Simulation summary

A Zn atom (with a share of the trapped electrons; neighbours O at 1.93, 1.95 and 2.47 Å; nearest metal Zn at 2.51 Å; 1.41 Å from the defect) at an O vacancy (charge 0; the missing O was bonded to 1 Ga and 3 Zn; nearest metals Zn at 1.4 Å, Zn at 1.8 Å, Zn at 1.8 Å, Ga at 3.2 Å and Zn at 3.2 Å) in amorphous gallium zinc oxide with an atomic Ga:Zn ratio of 1:2 was studied in HSE06 on r2SCAN geometries (remark: such values missed their lab check; a learned potential made the glass; includes a lasting rearrangement of the glass), where its ⁶⁷Zn NMR quadrupolar coupling parameter C_Q equals 39.7 MHz and its EFG tensor asymmetry equals 0.45. Within transition-state theory on RPBE with r2SCAN+rVV10's prefactor, an Y adatom on bare TiN(100) (remark: the same calculation in r2SCAN+rVV10 missed its lab check on barriers; the program warned about an electronic state; only a scale, as the barrier is under 3 kT) is found to have a site-to-site jump frequency per path along the easiest direction at 250 °C of 1.1e+11 s⁻¹ and a site-to-site jump frequency per path along the easiest direction at 400 °C of 1.9e+11 s⁻¹. Within r2SCAN meta-GGA, Pd at the Σ19 (116)[1-10] symmetric tilt grain boundary in bcc Mo (one solute atom per 0.61 nm²) (remark: only its sign was checked against measurements) is found to have a Rice-Wang change in cleavage work per impurity atom (negative when embrittling), impurity left in place on cleavage of -0.62 eV and a change in the Griffith work of interfacial separation due to the solute (solute left at the site where cleavage finds it) of -0.16 J/m². Within r2SCAN+rVV10, a single Au adatom on Au(111) under 3% of biaxial tension is found to have an adatom–Au bond length (shortest) at the lowest-barrier diffusion transition state of 2.62 Å, a zTS − z_top(clean) for the lowest-barrier hop of 1.85 Å, a net atomic charge from Bader analysis at the saddle of the easiest hop of -0.11 e and an absolute value of the Hirshfeld-projected spin moment on the adatom, easiest-hop TS of 0.00 Bohr magnetons. the gas-phase ligand-exchange reaction RhHF5 + SiH4 → RhH2F4 + SiH3F was studied in ωB97X-D3(BJ) (remark: a species has a lower, rearranged form; a species is a high-lying quartet, not what would really form), where its r_Rh–H (new bond in product 1) equals 1.51 Å, its Mayer bond order of the new Rh-H bond in the first product equals 0.87 and its Hirshfeld charge q(Rh) in the first product equals 0.77 e. Within DD-r2SCAN + one-dimensional multiphonon theory with HSE06 coupling, the point defect Sb_Ga in gallium arsenide GaAs (net magnetization 1 μB (q = +1), 0 μB (q = 0)) (remark: such values missed their lab check badly, and real capture can be far faster) is found to have a direct NMP electron capture cross section, 300 K, charge state +1 of 5.6e-14 cm². Vacancy-trapped fluorine in Os (P63/mmc) (F coordinated by 3 Os) was studied in r2SCAN+rVV10 on rescaled r2SCAN geometries (remark: not checked against measurements), where its binding energy Eb between the vacancy and the F interstitial (zero-point vibrations omitted, positive if binding is favourable) equals 5.44 eV and its F–vacancy binding energy (relative to interstitial F, positive for attraction, with r2SCAN ZPE correction) equals 5.48 eV. Within r2SCAN on HSE06 geometries, a Hf_Al-Hf_Al pair in aluminum nitride AlN (charge -1, spin 1/2, about Cs symmetry, nucleus: N with 2 Al at 1.77 to 1.83 Å and 2 Hf at 2.09 Å, 2.09 Å from the atom with the most spin) is found to have a Voronoi spin population of the atom of 0.061 electrons. Mn on Si's site in Si2N2O (Cmc21) (charge -1, spin 2, about C1 symmetry, nucleus: O with 1 Si at 1.60 Å and 1 Mn at 1.81 Å, 1.81 Å from the atom with the most spin) was studied in HSE06 hybrid DFT, where its ¹⁷O HFC principal value Aii (lowest in magnitude) equals 3.39 MHz, its intermediate-magnitude principal value of the ¹⁷O hyperfine tensor equals -3.43 MHz, its ¹⁷O principal hyperfine coupling constant (largest in magnitude) equals -5.41 MHz and its core contribution to the ¹⁷O Fermi contact term equals 1.90 MHz. An O vacancy (charge 0; 2.2 Å into the amorphous SiO2 from the interface; nearest its centre are Si at 1.4 Å, Si at 1.5 Å and O at 2.3 Å) in a stack of SiO2/4H-SiC(11-20) interface was studied in PBEsol on HSE06 geometries (remark: atoms' shifts narrowly missed their lab check; one small model of the interface), where its defect-induced C 1s BE shift in the initial-state approximation (one atom, 3.9 Å from the defect center) equals 0.08 eV and its defect-induced Si 2p BE shift in the initial-state approximation (one atom, 3.9 Å from the defect center) equals 0.13 eV. Within PBEsol ΔSCF on r2SCAN+rVV10 geometries, an N atom (in C6H18HfN3; bonded to 2 C and Hf, and to W of the surface) of the adsorbed product of the step Hf(NMe2)4 → Hf(NMe2)3* + NMe2* on (110) surface of tungsten with a 2×1 superstructure of oxygen in threefold hollows at half-monolayer coverage (0.88 nm⁻² coverage) (remark: its lab check passed, but had no case like this; the product may have lower forms) is found to have a N 1s binding energy (referenced to the Fermi level, calibrated to one measured line) of 398.50 eV. Within PBEsol on HSE06 geometries, a Nb_Zr-F_i pair in monoclinic ZrO2 (P21/c) (charge -2, spin 1, about C1 symmetry, nucleus: O with 3 Zr at 2.14 to 2.22 Å and 1 Nb at 2.22 Å, 2.22 Å from the atom with the most spin) is found to have a Fermi contact hyperfine coupling a_iso of ¹⁷O of 2.07 MHz, an anisotropic ¹⁷O hyperfine coupling constant b (A∥ = a + 2b) of 1.50 MHz, a ¹⁷O quadrupolar coupling constant CQ of -0.79 MHz and a Voronoi spin population of the atom of 0.060 electrons.